First-principles data

According to binary-encounter-Bethe (BEB) theory on Hartree-Fock orbitals with an ωB97M-V threshold, gaseous pyrazine (remark: not checked against measurements) has an electron-impact ionization rate coefficient (Maxwellian electrons, kT = 2 eV) of 2.8e-16 m³/s, an electron-impact ionization rate coefficient (Maxwellian electrons, kT = 3 eV) of 2.2e-15 m³/s and an electron-impact ionization rate coefficient (Maxwellian electrons, kT = 5 eV) of 1.4e-14 m³/s.
According to binary-encounter-Bethe (BEB) theory on G0W0 levels//ωB97X-D3(BJ), gaseous Mo(NtBu)2Me2 (name: bis(tert-butylimido)dimethylmolybdenum) (remark: not checked against measurements) has an electron-impact ionization rate coefficient (Maxwellian electrons, kT = 2 eV) of 1.2e-15 m³/s, an electron-impact ionization rate coefficient (Maxwellian electrons, kT = 3 eV) of 9e-15 m³/s, an electron-impact ionization rate coefficient (Maxwellian electrons, kT = 5 eV) of 5.7e-14 m³/s and an electron-impact ionization rate coefficient (Maxwellian electrons, kT = 10 eV) of 2.9e-13 m³/s.
According to binary-encounter-Bethe (BEB) theory on G0W0 levels//ωB97X-D3(BJ), gaseous SnMe3(OAc) (name: (acetato)trimethyltin) (remark: not checked against measurements) has an electron-impact ionization rate coefficient (Maxwellian electrons, kT = 2 eV) of 3.9e-16 m³/s, an electron-impact ionization rate coefficient (Maxwellian electrons, kT = 3 eV) of 3.6e-15 m³/s, an electron-impact ionization rate coefficient (Maxwellian electrons, kT = 5 eV) of 2.6e-14 m³/s and an electron-impact ionization rate coefficient (Maxwellian electrons, kT = 10 eV) of 1.4e-13 m³/s.
At the binary-encounter-Bethe (BEB) theory on G0W0 levels//ωB97X-D3(BJ) level, gaseous AgCl(N2) (name: chloro(dinitrogen)silver) (remark: not checked against measurements) shows an electron-impact ionization rate coefficient (Maxwellian electrons, kT = 2 eV) of 4e-16 m³/s, an electron-impact ionization rate coefficient (Maxwellian electrons, kT = 3 eV) of 3e-15 m³/s, an electron-impact ionization rate coefficient (Maxwellian electrons, kT = 5 eV) of 1.8e-14 m³/s and an electron-impact ionization rate coefficient (Maxwellian electrons, kT = 10 eV) of 8.8e-14 m³/s.
According to binary-encounter-Bethe (BEB) theory on G0W0 levels//ωB97X-D3(BJ), gaseous TiH(vinyl)3 (name: hydridotrivinyltitanium) (remark: not checked against measurements) has an electron-impact ionization rate coefficient (Maxwellian electrons, kT = 2 eV) of 8.7e-16 m³/s, an electron-impact ionization rate coefficient (Maxwellian electrons, kT = 3 eV) of 6.2e-15 m³/s, an electron-impact ionization rate coefficient (Maxwellian electrons, kT = 5 eV) of 3.5e-14 m³/s and an electron-impact ionization rate coefficient (Maxwellian electrons, kT = 10 eV) of 1.6e-13 m³/s.
According to binary-encounter-Bethe (BEB) theory on G0W0 levels//ωB97X-D3(BJ), gaseous CF2Br2 (name: dibromodifluoromethane) (remark: not checked against measurements) has an electron-impact ionization rate coefficient (Maxwellian electrons, kT = 2 eV) of 2.1e-16 m³/s, an electron-impact ionization rate coefficient (Maxwellian electrons, kT = 3 eV) of 2e-15 m³/s, an electron-impact ionization rate coefficient (Maxwellian electrons, kT = 5 eV) of 1.4e-14 m³/s and an electron-impact ionization rate coefficient (Maxwellian electrons, kT = 10 eV) of 7.6e-14 m³/s.
According to binary-encounter-Bethe (BEB) theory on G0W0 levels//ωB97X-D3(BJ), gaseous 1,4-C6H4(NH2)2 (name: 1,4-diaminobenzene) (remark: not checked against measurements) has an electron-impact ionization rate coefficient (Maxwellian electrons, kT = 2 eV) of 1.1e-15 m³/s, an electron-impact ionization rate coefficient (Maxwellian electrons, kT = 3 eV) of 6.3e-15 m³/s, an electron-impact ionization rate coefficient (Maxwellian electrons, kT = 5 eV) of 3.3e-14 m³/s and an electron-impact ionization rate coefficient (Maxwellian electrons, kT = 10 eV) of 1.5e-13 m³/s.
At the binary-encounter-Bethe (BEB) theory on G0W0 levels//ωB97X-D3(BJ) level, gaseous Rh(allyl)3 (name: tris(allyl)rhodium) (remark: not checked against measurements) shows an electron-impact ionization rate coefficient (Maxwellian electrons, kT = 2 eV) of 1.8e-15 m³/s, an electron-impact ionization rate coefficient (Maxwellian electrons, kT = 3 eV) of 1.1e-14 m³/s, an electron-impact ionization rate coefficient (Maxwellian electrons, kT = 5 eV) of 5.7e-14 m³/s and an electron-impact ionization rate coefficient (Maxwellian electrons, kT = 10 eV) of 2.6e-13 m³/s.
At the binary-encounter-Bethe (BEB) theory on G0W0 levels//ωB97X-D3(BJ) level, gaseous BMe3(AsH3) (name: (arsine)trimethylboron) (remark: not checked against measurements) shows an electron-impact ionization rate coefficient (Maxwellian electrons, kT = 2 eV) of 3.6e-16 m³/s, an electron-impact ionization rate coefficient (Maxwellian electrons, kT = 3 eV) of 3.4e-15 m³/s, an electron-impact ionization rate coefficient (Maxwellian electrons, kT = 5 eV) of 2.4e-14 m³/s and an electron-impact ionization rate coefficient (Maxwellian electrons, kT = 10 eV) of 1.3e-13 m³/s.
According to binary-encounter-Bethe (BEB) theory on G0W0 levels//ωB97X-D3(BJ), gaseous GeH2Et (name: ethyldihydridogermanium) (remark: not checked against measurements) has an electron-impact ionization rate coefficient (Maxwellian electrons, kT = 2 eV) of 4.5e-16 m³/s, an electron-impact ionization rate coefficient (Maxwellian electrons, kT = 3 eV) of 3.1e-15 m³/s, an electron-impact ionization rate coefficient (Maxwellian electrons, kT = 5 eV) of 1.8e-14 m³/s and an electron-impact ionization rate coefficient (Maxwellian electrons, kT = 10 eV) of 8.4e-14 m³/s.
According to binary-encounter-Bethe (BEB) theory on G0W0 levels//ωB97X-D3(BJ), gaseous GeMe3(OSiH3) (name: trimethyl(siloxy)germane) (remark: not checked against measurements) has an electron-impact ionization rate coefficient (Maxwellian electrons, kT = 2 eV) of 3.3e-16 m³/s, an electron-impact ionization rate coefficient (Maxwellian electrons, kT = 3 eV) of 3.2e-15 m³/s, an electron-impact ionization rate coefficient (Maxwellian electrons, kT = 5 eV) of 2.3e-14 m³/s and an electron-impact ionization rate coefficient (Maxwellian electrons, kT = 10 eV) of 1.3e-13 m³/s.
According to binary-encounter-Bethe (BEB) theory on G0W0 levels//ωB97X-D3(BJ), gaseous MoCl2Br3 (name: tribromodichloromolybdenum) (remark: not checked against measurements) has an electron-impact ionization rate coefficient (Maxwellian electrons, kT = 2 eV) of 7.8e-16 m³/s, an electron-impact ionization rate coefficient (Maxwellian electrons, kT = 3 eV) of 6.4e-15 m³/s, an electron-impact ionization rate coefficient (Maxwellian electrons, kT = 5 eV) of 4e-14 m³/s and an electron-impact ionization rate coefficient (Maxwellian electrons, kT = 10 eV) of 2e-13 m³/s.
According to binary-encounter-Bethe (BEB) theory on G0W0 levels//ωB97X-D3(BJ), gaseous Rh(CO)(NH3) (name: ammine(carbonyl)rhodium) (remark: not checked against measurements) has an electron-impact ionization rate coefficient (Maxwellian electrons, kT = 2 eV) of 1.5e-15 m³/s, an electron-impact ionization rate coefficient (Maxwellian electrons, kT = 3 eV) of 7.2e-15 m³/s, an electron-impact ionization rate coefficient (Maxwellian electrons, kT = 5 eV) of 3.1e-14 m³/s and an electron-impact ionization rate coefficient (Maxwellian electrons, kT = 10 eV) of 1.2e-13 m³/s.
At the binary-encounter-Bethe (BEB) theory on G0W0 levels//ωB97X-D3(BJ) level, gaseous (COF)2 (name: oxalyl fluoride) (remark: not checked against measurements) shows an electron-impact ionization rate coefficient (Maxwellian electrons, kT = 2 eV) of 2.6e-17 m³/s, an electron-impact ionization rate coefficient (Maxwellian electrons, kT = 3 eV) of 3.9e-16 m³/s, an electron-impact ionization rate coefficient (Maxwellian electrons, kT = 5 eV) of 4.2e-15 m³/s and an electron-impact ionization rate coefficient (Maxwellian electrons, kT = 10 eV) of 3.3e-14 m³/s.
At the binary-encounter-Bethe (BEB) theory on G0W0 levels//ωB97X-D3(BJ) level, gaseous GeFBr3 (name: tribromofluorogermane) (remark: not checked against measurements) shows an electron-impact ionization rate coefficient (Maxwellian electrons, kT = 2 eV) of 3.3e-16 m³/s, an electron-impact ionization rate coefficient (Maxwellian electrons, kT = 3 eV) of 3.1e-15 m³/s, an electron-impact ionization rate coefficient (Maxwellian electrons, kT = 5 eV) of 2.2e-14 m³/s and an electron-impact ionization rate coefficient (Maxwellian electrons, kT = 10 eV) of 1.1e-13 m³/s.
According to binary-encounter-Bethe (BEB) theory on G0W0 levels//ωB97X-D3(BJ), gaseous GeCl(OH) (name: chloro(hydroxo)germanium) (remark: not checked against measurements) has an electron-impact ionization rate coefficient (Maxwellian electrons, kT = 2 eV) of 1.9e-16 m³/s, an electron-impact ionization rate coefficient (Maxwellian electrons, kT = 3 eV) of 1.8e-15 m³/s, an electron-impact ionization rate coefficient (Maxwellian electrons, kT = 5 eV) of 1.2e-14 m³/s and an electron-impact ionization rate coefficient (Maxwellian electrons, kT = 10 eV) of 6.3e-14 m³/s.